First-principles data

With optB88-vdW//rev-vdW-DF2, we obtain for Si-terminated hexagonal MoSi2(10-11) with an adsorbed layer of CO (1.07 nm² of surface per periodic cell) (remark: not checked against measurements; the surface itself rearranges; at best metastable in rev-vdW-DF2) a mean adsorption energy per adsorbate at 13.1 per nm² (negative values mean binding) of -0.52 eV. Calculations on the reaction Al(acnac)2* + F* → Al vacancy + AlF(acnac)2(g) (acnac = 4-iminopent-2-en-2-olate) at a top Al atom (originally bonded to 3 O and 3 F) on fluorinated (0001)-oriented alpha-phase Al2O3, fluorine areal density 15.3×10¹⁴ cm⁻² (simulation cell with a 1.37 nm² cross-section parallel to the surface) with HSE06-D3(BJ)//r2SCAN+rVV10 (remark: not checked against measurements; a state may be metastable; crowded by its periodic images) yield an etch product desorption energy of 2.39 eV. Calculations on gaseous CrO2Br (name: bromodioxochromium) with ωB97M-V//ωB97X-D3(BJ) (remark: not checked against measurements; the double hybrid and the other functionals disagree; spin-contaminated) yield an IE_v of 10.95 eV. Calculations on IrO3 adsorbed on Ir(211) with detailed balance with unit sticking on r2SCAN+rVV10//rev-vdW-DF2 (remark: the same calculation in rev-vdW-DF2 missed its lab check on binding energies) yield a base-10 logarithm of the desorption rate constant in s⁻¹ at 200 °C of -35.5, a base-10 logarithm of the desorption rate constant in s⁻¹ at 300 °C of -26.1 and a base-10 logarithm of the desorption rate constant in s⁻¹ at 400 °C of -19.6. Calculations on the reaction iPr-amd* → CH3CH(CH3)NC(CH2)NCH(CH3)CH3* + H* on Si-terminated NiSi2(111) (iPr-amd: N,N'-diisopropylacetamidinate) with r2SCAN+rVV10//rev-vdW-DF2 (remark: the same calculation in rev-vdW-DF2 missed its lab check) yield an activation barrier relative to the adsorbed reactant of 0.88 eV. Calculations on the reaction Si-Si + HF → Si-F + H-Si of one molecule with one Si-Si bond in Si-rich a-SiN:H with 13 at.% H (Si52N56H16 model) (at one 2.56 Å bond picked for a low transition state, with the attacked Si bonded to 1 H, 2 N and 1 Si, and the leaving Si to 1 N and 3 Si at angles of 89°, 118° and 126° to the bond) with r2SCAN+rVV10 (remark: this method missed its lab check on reaction energies; the glass is a bond-switching model) yield a reaction Gibbs energy at 25 °C and 1 bar partial pressure of each gas of -0.61 eV, a reaction Gibbs energy at 400 °C and 1 bar partial pressure of each gas of -0.03 eV and a reaction Gibbs energy at 900 °C and 1 bar partial pressure of each gas of 0.72 eV. With LAK on r2SCAN geometries, we obtain for a Zn atom (bonded to 3 O; to 4 O without the defect; 2.59 Å from the defect) at an O vacancy holding two H (charge 0; as two H on metals; the missing O was bonded to 2 In and 2 Zn; nearest metals In at 2.2 Å, In at 2.2 Å, Zn at 2.6 Å, Zn at 3.1 Å and In at 3.7 Å) in amorphous In-Ga-Zn oxide (In:Ga:Zn = 2:1:2) (remark: such values missed their lab check; a learned potential made the glass; the sign means little, as η is near 1) a C_Q(⁶⁷Zn) of 44.2 MHz. With LAK on r2SCAN geometries, we obtain for a Zn atom (neighbours O at 2.02, 2.02, 2.08, 2.10 and 2.12 Å; nearest metal Ga at 2.90 Å; 4.94 Å from the defect) at an O vacancy (charge +1; the missing O was bonded to 2 Ga and 1 Zn; nearest metals Ga at 1.6 Å, Ga at 1.8 Å, Zn at 2.5 Å, Ga at 3.0 Å and Zn at 3.3 Å) in amorphous gallium zinc oxide with an atomic Ga:Zn ratio of 1:1 (remark: a learned potential made the glass; this form is never the stable one in HSE06) a s-orbital spin population in the atom's PAW sphere of 0.002 electrons, a l = 1 projected spin population in the atom's PAW augmentation sphere of 0.002 electrons and a d contribution to the atomic spin moment inside the PAW sphere of 0.003 electrons.